Simulation summary

BaSrRhO4 (I4mm) | r²SCAN | bulk modulus K 128 GPa